At the PBE level, Rb3NbO8 in I-42m (on the lattice of K3NbO8) shows a mean electron effective mass of 2.21 m_e.
At the r2SCAN level, ordered MgTe0.25Se0.75 in R3m shows a calculated smallest direct gap of 2.117 eV.
According to MACE-MPA-0 (machine-learned potential), SrAl2PbO6 in P4/mmm has a lowest optical phonon at the zone centre (negative if imaginary) of -69.89 cm⁻¹.
At the PBE level, CoNi2Si6 in P-3m1 shows a volume of 13.2 Å³/atom.